DFT results

GaInO4Zn (P2/m), N atom occupying an O lattice site neighboring a N atom occupying an O lattice site, Ga and Zn ordered in rows, charge +3, spin 1/2, on the O site with 2 Ga and 2 Zn at a mean 1.99 Å and the O site with 1 Ga and 3 In at a mean 2.15 Å, about Cs symmetry by r2SCAN on HSE06 geometries => total spin population on the Ga atoms 0.05 electrons, total spin population on the In atoms 0.04 electrons, total spin population on the N atoms 0.77 electrons, total spin population on the O atoms 0.11 electrons, total spin population on the Zn atoms 0.04 electrons
wurtzite GaN (P63mc), interstitial H, defect charge 0, electron spin 1/2, point symmetry close to C_3v by DD-PBE0 on HSE06 geometries (remark: this charge is never the stable one) => total spin population on the Ga atoms 0.06 electrons, total spin population on the H atoms 0.56 electrons, total spin population on the N atoms 0.39 electrons
beta-Ga2O3, N atom occupying an O lattice site neighboring a Ga-site vacancy, q = +3, S = 1/2, Ga site (4 O neighbors, d_avg = 1.84 Å) and O site (3 Ga neighbors, d_avg = 1.91 Å), near-Cs symmetry by HSE => total spin population on the Ga atoms 0.02 electrons, total spin population on the N atoms 0.49 electrons, total spin population on the O atoms 0.49 electrons